First-principles data

The point defect Ir_i in beta-Si3N4 in P6_3/m, #176 (most stable configuration of each charge state) was studied in HSE06 (remark: not checked against measurements), where its P_min (q = -1, EF at VBM), lowest principal value of the elastic dipole tensor Pij (P > 0 for expansion) equals -6.4 eV, its elastic dipole tensor, middle principal component, q = -1, EF at VBM, positive if the defect expands the lattice equals 13.2 eV and its most positive principal value of the elastic dipole tensor for charge state -1, Fermi level pinned at the VBM (positive for an expansive defect) equals 15.9 eV.